Simulation summary

At the r2SCAN+rVV10 level, K₂LiVSe₄ (Fddd, no. 70) shows an atomic volume of 27.9 A^3/atom. According to r2SCAN, BaSrCaWO₆ (P1̄, no. 2) has a formation energy per atom of -3.05 eV atom⁻¹. At the r2SCAN level, HfAu₄Zn₅ (P4/mmm, no. 123) shows a C_abs/V of a small sphere in water (400–700 nm) of 18 μm²/μm³ and a C_abs/V of a small sphere in water (700–1350 nm) of 2.8 μm²/μm³. According to r2SCAN, ZnGa₇ (Fm3̄m, no. 225) has a reflectance (λ = 450 nm) of 94 %, a reflectance (λ = 550 nm) of 94 %, a reflectance (λ = 633 nm) of 94 % and a reflectance (λ = 650 nm) of 94 %. According to r2SCAN+rVV10, Ba₂PtGa (R3m, no. 160) has a Ga 4p orbital occupancy per atom of 2.7 and an occupied Ga 4p band center relative to the Fermi level of -2.26 eV. At the r2SCAN level, La₂YRh₄Sb₃ (P4̄m2, no. 115) shows a total magnetic moment per atom of 0.10 μB per atom. According to r2SCAN, MgCrPt₆ (P4/mmm, no. 123) has a Cr 3d orbital occupancy per atom of 4.9, an occupied Cr 3d band center relative to the Fermi level of -2.10 eV, a Pt 5d orbital occupancy per atom of 9.0 and an occupied Pt 5d band center relative to the Fermi level of -3.51 eV. According to r2SCAN+rVV10, Tl₃Er₂ScTe₆ (C2/m, no. 12) has a closest Sc–Te contact distance of 2.96 Å, a closest Er–Te contact distance of 3.04 Å and a closest Tl–Te contact distance of 3.40 Å. According to r2SCAN, ScTiAl₂ (P4/mmm, no. 123) has a DOS at EF of 0.47 per eV per atom. According to r2SCAN, CeAcVN₄ (Cmcm, no. 63) has a solar-weighted absorptance of an optically thick sample of 62 %, a visible light transmission (VLT) through a 10 nm film of 38 %, a width of the hyperbolic region of 0.00 eV and an interband ε2 averaged over 800–2500 nm of 7.0. According to r2SCAN+rVV10, rhombohedral graphite (C) (R-3m) has a carbon electric field gradient (Vzz) of 2.50 ×10²¹ V/m² and an EFG asymmetry (C) of 0.00. At the r2SCAN level, MgAg₁₂Al₆ (R3̄, no. 148) shows an Ag 4d orbital occupancy per atom of 9.8, an occupied Ag 4d band center relative to the Fermi level of -5.62 eV, an Al 3p orbital occupancy per atom of 2.6 and an occupied Al 3p band center relative to the Fermi level of -3.87 eV.